We ran DFT-HSE06 on Al-site Ca complexed with a missing Al atom (CaAl–VAl) in wurtzite aluminum nitride (remark: Ca_Al–v_Al(+2) can rearrange into a lower defect; the host may rearrange around Ca_Al–v_Al(+2); Ca_Al–v_Al(+1) can rearrange into a lower defect; the host may rearrange around Ca_Al–v_Al(+1); Ca_Al–v_Al can rearrange into a lower defect) and found that its charge-state transition level (2+/+) referenced to the VBM is 0.69 eV and its charge-state transition level (2+/+) under the CBM is 4.91 eV.

We ran DFT-HSE06 on Bi-site W (WBi) in YBiO4 (space group P2/c) (remark: further charges may be stable) and found that its charge-state transition level (+/0) referenced to the VBM is 2.15 eV and its donor ionization energy (+/0) is 0.01 eV.

We ran r2SCAN+rVV10 with HSE06 band edges on Cu-site vanadium in AgCuInGaTe4 (space group I-4) and found that its charge-state transition level (2+/+) referenced to the VBM is 0.14 eV, its charge-state transition level (2+/+) under the CBM is 0.96 eV, its charge-state transition level (+/0) referenced to the VBM is 1.04 eV and its donor ionization energy (+/0) is 0.06 eV.

We ran DFT-HSE06 on N on P's site next to a vacancy of P in zinc-blende GaP (space group F-43m) (remark: N_P–v_P(-3) can rearrange into a lower defect; N_P–v_P can rearrange into a lower defect) and found that its charge-state transition level (-/3-) referenced to the VBM is 1.98 eV and its charge-state transition level (-/3-) under the CBM is 0.26 eV.

When Te-site N (NTe) in molybdenum ditelluride (MoTe2) (space group P-6m2) (2h site at (1/3, 2/3, 0.08)) is calculated with r2SCAN+rVV10 with HSE06 band edges, the charge-state transition level (+/0) referenced to the VBM is 0.18 eV, the donor ionization energy (+/0) is 1.10 eV, the acceptor ionization energy (0/-) is 0.73 eV and the charge-state transition level (0/-) under the CBM is 0.54 eV.

We ran DD-RSH-CAM on a Ge-on-S antisite defect (GeS) in Ag2GeS3 (space group Cmc21) (Wyckoff site 4a, x = 0, y = 0.36, z = 0.83) (remark: further charges may be stable) and found that its acceptor ionization energy (0/-) is 1.32 eV and its charge-state transition level (0/-) under the CBM is 0.74 eV.

We ran r2SCAN with HSE06 band edges on Zr on La's site in cubic La2O3 (space group Ia-3) (site 8a at 0 0 0) and found that its charge-state transition level (+/0) referenced to the VBM is 4.37 eV and its donor ionization energy (+/0) is 0.55 eV.

We ran DFT-HSE06 on S-site F (FS) in GeSiS4 (space group I-4) and found that its charge-state transition level (+/0) referenced to the VBM is 1.85 eV, its donor ionization energy (+/0) is 1.73 eV, its acceptor ionization energy (0/-) is 2.09 eV and its charge-state transition level (0/-) under the CBM is 1.49 eV.

We ran r2SCAN with HSE06 band edges on Be on B's site in BaSbO(BO3) (space group Pnma) and found that its acceptor ionization energy (0/-) is 1.59 eV and its charge-state transition level (0/-) under the CBM is 3.24 eV.

When O-site F (F_{O}) in wolframite-type indium vanadate (space group P2/c) (at (x, y, z) = (0.29, 0.4, 0.04), Wyckoff 4g) is calculated with DFT-HSE06 (remark: further charges may be stable), the charge-state transition level (+/0) referenced to the VBM is 2.10 eV and the donor ionization energy (+/0) is 0.94 eV.

We ran r2SCAN+rVV10 with HSE06 band edges on a Sb-on-Se antisite defect (SbSe) in Ga4SnSb2Se (space group I-42m) and found that its acceptor ionization energy (0/-) is 0.02 eV and its charge-state transition level (0/-) under the CBM is 0.65 eV.

We ran r2SCAN+rVV10 with HSE06 band edges on Hg vacancy in MgHg2S3 (space group Cmc21) (remark: further charges may be stable) and found that its charge-state transition level (4+/3+) referenced to the VBM is 0.13 eV, its charge-state transition level (4+/3+) under the CBM is 1.62 eV, its charge-state transition level (3+/2+) referenced to the VBM is 0.18 eV, its charge-state transition level (3+/2+) under the CBM is 1.57 eV, its charge-state transition level (2+/0) referenced to the VBM is 0.77 eV and its charge-state transition level (2+/0) under the CBM is 0.98 eV.

When Se-site F (FSe) in bismuth diselenide (BiSe2) (space group C2/m) (4i position, fractional coordinates 0.31, 0, 0.38) is calculated with r2SCAN+rVV10 with HSE06 band edges, the charge-state transition level (+/0) referenced to the VBM is 0.79 eV and the donor ionization energy (+/0) is 0.00 eV.

When Si on Zr's site in monoclinic ZrO2 (space group P21/c) is calculated with DFT-HSE06, the charge-state transition level (+/0) referenced to the VBM is 0.76 eV, the donor ionization energy (+/0) is 4.45 eV, the acceptor ionization energy (0/-) is 4.74 eV and the charge-state transition level (0/-) under the CBM is 0.47 eV.

When N-site O (ON) in Ga2AlN3 (space group Imm2) (4d site at (0, 0.16, 0.76)) is calculated with DFT-HSE06, the charge-state transition level (+/0) referenced to the VBM is 3.73 eV and the donor ionization energy (+/0) is 0.04 eV.

When Sb on Sn's site in SrSnF6 (space group Fm-3m) is calculated with DFT-HSE06, the charge-state transition level (+/0) referenced to the VBM is 5.61 eV, the donor ionization energy (+/0) is 2.48 eV, the acceptor ionization energy (0/-) is 5.91 eV and the charge-state transition level (0/-) under the CBM is 2.19 eV.